Crystal	System	Theory	Remark	Result
reaction Al(CH3CH(CH2)CH3)2(Cp)* → Al(CH3CH(CH2)CH3)2* + (Cp)* on Al/Cu-terminated θ-CuAl2(101)	-	harmonic transition-state theory on RPBE//rev-vdW-DF2	only an estimate, as no saddle converged; the reactant is unbound in this method, so this means little	log10 of the rate constant of the forward reaction in s⁻¹ at 200 °C 9.2; log10 of the rate constant of the forward reaction in s⁻¹ at 300 °C 9.8; log10 of the rate constant of the forward reaction in s⁻¹ at 400 °C 10.3
reaction Rh(C2H4)2(acac)* → Rh(C2H4)2* + acac* on Rh(111) precovered with 10.2 Si per nm²	1.57 nm² cell, acac: acetylacetonate	harmonic transition-state theory on rev-vdW-DF2	this method missed its lab check on clean surfaces' barriers; the surface itself rearranges; a bond is so stretched that an adsorbate may be little more than its pieces; an adsorbed state may be short-lived; the saddle has no imaginary mode on a rigid slab; may be too fast, as any rise to the separated fragments isn't counted	log10 of the rate constant of the forward reaction in s⁻¹ at 200 °C 12.1; log10 of the rate constant of the forward reaction in s⁻¹ at 300 °C 12.2; log10 of the rate constant of the forward reaction in s⁻¹ at 400 °C 12.3
the reaction CH3CH(CH3)OH* → CH3C(CH3)OH* + H* on Ir(111) precovered with 2.5 Me-amd per nm²	1.61 nm² cell, Me-amd: N,N'-dimethylacetamidinate	harmonic transition-state theory on RPBE//rev-vdW-DF2	may be too fast, as any rise to the separated fragments isn't counted; the reactant is unbound in this method, so this means little	log10 of the rate constant of the forward reaction in s⁻¹ at 200 °C -3.5; log10 of the rate constant of the forward reaction in s⁻¹ at 300 °C -0.8; log10 of the rate constant of the forward reaction in s⁻¹ at 400 °C 1.2
reaction Ni(dmap)2* → Ni(dmap)* + dmap* on Ni/Si-terminated NiSi(111) precovered with 2.6 N(CH3)2 per nm²	1.54 nm² cell, dmap: 1-dimethylamino-2-propoxide	harmonic transition-state theory on rev-vdW-DF2	this method missed its lab check on clean surfaces' barriers; the layer rearranges into a higher form than its reference, and a lower one may exist; may be too fast, as any rise to the separated fragments isn't counted	log10 of the rate constant of the forward reaction in s⁻¹ at 200 °C 10.5; log10 of the rate constant of the forward reaction in s⁻¹ at 300 °C 10.9; log10 of the rate constant of the forward reaction in s⁻¹ at 400 °C 11.1
Langmuir–Hinshelwood step Pt(acac)2* + O* → Pt(acac)* + CH3C(O)2CHC(CH3)O* over Pt(111)	acac: acetylacetonate	harmonic transition-state theory on optB88-vdW//rev-vdW-DF2	the same calculation in rev-vdW-DF2 missed its lab check on barriers; the saddle is only one stage's, and another may be higher; DFT didn't follow the whole path	200 °C forward rate constant per site at unit coverages, log10(k/s⁻¹) -5.8; 300 °C forward rate constant per site at unit coverages, log10(k/s⁻¹) -2.8; 400 °C forward rate constant per site at unit coverages, log10(k/s⁻¹) -0.6; log10 k_b (s⁻¹ per site, unit coverages) at 300 °C 2.8
the reaction CH3NCH2* → CH3NCH* + H* on Al-terminated Ni2Al3(10-11)	-	harmonic transition-state theory on r2SCAN+rVV10//rev-vdW-DF2	the same calculation in rev-vdW-DF2 missed its lab check on barriers	log10 of the rate constant of the forward reaction in s⁻¹ at 200 °C 7.5; log10 of the rate constant of the forward reaction in s⁻¹ at 300 °C 8.6; log10 of the rate constant of the forward reaction in s⁻¹ at 400 °C 9.3; log10 k_b (s⁻¹ per site, unit coverages) at 300 °C 5.5; log10 γ at 300 °C, γ = reaction probability per gas-surface collision 0.0
the reaction Al(CH3)2Cl* → Al(CH3)2* + Cl* on Al-terminated RuAl(100) precovered with 1.9 chd per nm²	1.61 nm² cell, chd: 1,3-cyclohexadiene	harmonic transition-state theory on rev-vdW-DF2	this method missed its lab check on clean surfaces' barriers; may be too fast, as any rise to the separated fragments isn't counted	log10 of the rate constant of the forward reaction in s⁻¹ at 200 °C 7.1; log10 of the rate constant of the forward reaction in s⁻¹ at 300 °C 8.1; log10 of the rate constant of the forward reaction in s⁻¹ at 400 °C 8.8; base-10 logarithm of the reaction probability per incident gas molecule at 300 °C, if not blocked by the layer 0.0
the reaction Al(CH3)2(Cp)* → Al(CH3)(Cp)* + CH3* on Al-terminated NiAl(100)	-	harmonic transition-state theory on RPBE//rev-vdW-DF2	an adsorbate's ring lies on the surface, and has nearly left its metal	log10 of the rate constant of the forward reaction in s⁻¹ at 200 °C 8.2; log10 of the rate constant of the forward reaction in s⁻¹ at 300 °C 9.1; log10 of the rate constant of the forward reaction in s⁻¹ at 400 °C 9.7; log10 k_b (s⁻¹ per site, unit coverages) at 300 °C 3.8
Si2Cl6* → 2SiCl3* step on Si-terminated NbSi2(10-12) + 5.2 Br/nm²	1.53 nm² cell	harmonic transition-state theory on rev-vdW-DF2	this method missed its lab check on clean surfaces' barriers; the surface itself rearranges; the barrier may be too low, as DFT didn't follow the whole path; may be too fast, as any rise to the separated fragments isn't counted	log10 of the rate constant of the forward reaction in s⁻¹ at 200 °C -3.5; log10 of the rate constant of the forward reaction in s⁻¹ at 300 °C -0.7; log10 of the rate constant of the forward reaction in s⁻¹ at 400 °C 1.3
the reaction HCOOH* → HCOO* + H* on Ru(0001) precovered with 1.9 (MeCp) per nm²	1.59 nm² cell	harmonic transition-state theory on r2SCAN+rVV10//rev-vdW-DF2	the same calculation in rev-vdW-DF2 missed its lab check on clean surfaces' barriers	log10 of the rate constant of the forward reaction in s⁻¹ at 200 °C 11.6; log10 of the rate constant of the forward reaction in s⁻¹ at 300 °C 11.9; log10 of the rate constant of the forward reaction in s⁻¹ at 400 °C 12.1; log10 k_b (s⁻¹ per site, unit coverages) at 300 °C -1.8
reaction Ni(tmeda)Cl* → Ni(tmeda)* + Cl* on Si-terminated NiSi2(111)	tmeda: tetramethylethylenediamine	harmonic transition-state theory on RPBE//rev-vdW-DF2	-	log10 of the rate constant of the forward reaction in s⁻¹ at 200 °C 11.2; log10 of the rate constant of the forward reaction in s⁻¹ at 300 °C 11.5; log10 of the rate constant of the forward reaction in s⁻¹ at 400 °C 11.7; log10 k_b (s⁻¹ per site, unit coverages) at 300 °C 6.5
reaction Me-amd* → CH3NC(CH3)NCH2* + H* on Al/Cu-terminated η2-CuAl(001) (axes b < c < a)	Me-amd: N,N'-dimethylacetamidinate	harmonic transition-state theory on RPBE//rev-vdW-DF2	-	log10 of the rate constant of the forward reaction in s⁻¹ at 200 °C -5.3; log10 of the rate constant of the forward reaction in s⁻¹ at 300 °C -2.2; log10 of the rate constant of the forward reaction in s⁻¹ at 400 °C 0.0; log10 k_b (s⁻¹ per site, unit coverages) at 300 °C -0.2